Simulation summary

Crystal  Symmetry  System  Theory  Remark  Result
orthorhombic Au$_5$In$_3$  No. 63  $\mathrm{Sn_{In}}$ defect (7-fold site), substituted fraction x = 1/12  r2SCAN  -  density of states within about 0.4 eV of the Fermi level 0.298 states/eV per atom
Mg5Au3  P63/mcm  Cd substituting for Mg (8-fold site), 1 in 20  LDA  doubtful  density of states within about 0.4 eV of the Fermi level 0.322 states/eV per atom
Ag5Cu6Al  Cm  -  HSE06  doubtful  density of states within about 0.4 eV of the Fermi level 0.213 states/eV per atom
monoclinic Nb$_6$Mo$_5$Pt  No. 12  -  r²SCAN+SOC  -  density of states within about 0.4 eV of the Fermi level 0.557 states/eV per atom
tetragonal Y$_2$AgSn  No. 123  $\mathrm{Pt_{Ag}}$ defect, dopant: Pt, 25%  r2SCAN  -  density of states within about 0.4 eV of the Fermi level 0.627 states/eV per atom
cubic YCd$_{15}$Se$_{16}$  No. 229  -  HSE12s  -  density of states within about 0.4 eV of the Fermi level 0.062 states/eV per atom
hexagonal Ta$_2$Mo$_5$C$_3$N$_4$  No. 187  $\mathrm{B_{C}}$ defect (next to 3 Mo and 3 Ta), dopant: B, 11.1%  HSE03  -  density of states within about 0.4 eV of the Fermi level 0.363 states/eV per atom
cubic Ba$_4$LaSn$_3$O$_{12}$  No. 229  -  HSE06  -  density of states within about 0.4 eV of the Fermi level 0.605 states/eV per atom
orthorhombic Ca$_5$InSi$_2$  No. 69  $\mathrm{Si_{i}}$ (q = 0) defect, calculated in a cell of 32 atoms  PBEsol  -  density of states within about 0.4 eV of the Fermi level 0.564 states/eV per atom
tetragonal TaPt$_6$Ga  No. 123  -  PBEsol  -  density of states within about 0.4 eV of the Fermi level 0.319 states/eV per atom
trigonal Ca$_3$CuIn$_3$Si$_2$  No. 157  $\mathrm{O_{i}}$ (q = 0) defect, calculated in a cell of 27 atoms  PBEsol  -  density of states within about 0.4 eV of the Fermi level 0.293 states/eV per atom
tetragonal NbMo$_{11}$Al$_4$  No. 121  $\mathrm{Nb_{Al}}$ (q = 0) defect, calculated in a cell of 32 atoms  r2SCAN  -  density of states within about 0.4 eV of the Fermi level 0.448 states/eV per atom
orthorhombic Co$_4$AsSb$_3$  No. 25  -  HISS  doubtful: the cells may be in different spin or electronic states, so their differences needn't come from the stated change  density of states within about 0.4 eV of the Fermi level 0.433 states/eV per atom
La8As3PSe4  R-3m  Sr substituting for La (next to 2 As, 1 P and 3 Se), 1 in 16  r2SCAN  -  density of states within about 0.4 eV of the Fermi level 0.389 states/eV per atom
Co3AlSi5  P-1  neutral Al-on-Si antisite (site 2 of 3), 36-atom cell  vdW-DF3-opt1  -  density of states within about 0.4 eV of the Fermi level 0.486 states/eV per atom
cubic LaYAuZn  No. 216  $\mathrm{Ag_{Au}}$ defect, substituted fraction x = 1/8  r2SCAN  -  density of states within about 0.4 eV of the Fermi level 0.813 states/eV per atom
orthorhombic MnAl$_6$  -  -  HSE06  -  density of states within about 0.4 eV of the Fermi level 0.219 states/eV per atom
orthorhombic SbAs$_3$  No. 43  -  r²SCAN+D3(BJ)  -  density of states within about 0.4 eV of the Fermi level 0.102 states/eV per atom
orthorhombic ZrTiN  No. 59  -  HISS  -  density of states within about 0.4 eV of the Fermi level 0.488 states/eV per atom; shear modulus (Hill average) 102.9 GPa; Young's modulus (Hill average) 258.3 GPa; Poisson's ratio (Hill average) 0.255
trigonal HfNbSn$_2$S$_8$  No. 156  -  rVV10  -  density of states within about 0.4 eV of the Fermi level 0.226 states/eV per atom
D03 Cu$_3$Al  -  -  TM  -  density of states within about 0.4 eV of the Fermi level 0.269 states/eV per atom
TiAl3-type Pd$_3$In  No. 139  $\mathrm{Bi_{Pd}}$ defect (site 2 of 2), substituted fraction x = 1/24  r²SCAN+SOC  -  density of states within about 0.4 eV of the Fermi level 0.420 states/eV per atom
trigonal Mg$_6$Ag$_2$Ga  No. 164  -  LAK  doubtful  density of states within about 0.4 eV of the Fermi level 0.259 states/eV per atom
hexagonal LaZrNi$_8$B$_2$  No. 191  $\mathrm{Zn_{Ni}}$ defect (12-fold site), substituted fraction x = 1/24  r2SCAN  -  density of states within about 0.4 eV of the Fermi level 0.596 states/eV per atom